Computed values

With rVV10, we obtain for NbSe₃S₈ in C2, No. 5 (remark: doubtful: the cell and its end members may not have kept one structure) a ΔE_mix vs. C2 SeS₂ and C2 NbS₂ of 191.4 meV atom⁻¹.